{"formula": "bare, unpassivated (100) TiN", "case": "N atom (bonded to 2 C and Si, and to Ti of the surface) of intact adsorbed SiH3(NMe2), coverage 0.86 per nm²", "xc": "r²SCAN on r²SCAN+rVV10 geometries", "ground-state partial charge on N from Bader analysis [e]": -1.50}
{"formula": "F–Si(100)(2×1) with one Si–F bond per dimer atom", "case": "N atom (bonded to 2 C and Sn; one of 3 alike) of intact adsorbed Sn(NMe2)4, coverage 0.85 per nm²", "xc": "r²SCAN on r²SCAN+rVV10 geometries", "remark": "at best metastable, as a reacted form is lower", "ground-state partial charge on N from Bader analysis [e]": -1.29, "Bader atomic charge q(N) in the core-hole final state, hole charge counted [e]": -1.18, "ΔN_Bader of the adsorbate (core-hole state minus ground state, overestimates charge transfer)": 0.12, "highest minus lowest initial-state N 1s core-level shift (CLS) among like atoms [eV]": 0.12}